Computed values

Formula; Space group; Theory; Energy of formation [eV per atom]; experiment
NaLuS₂; R3̄m, rhombohedral; r2SCAN; -2.1; -
chalcopyrite AgFeSe2; I-42d; rVV10; -0.1; -
Co₂Al₅; P6₃/mmc, hexagonal; LAK; -0.3; formation enthalpy -70 kcal/mol (298 K)
LiBaB₉O₁₅; R3̄c, rhombohedral; BEEF-vdW; -2.5; -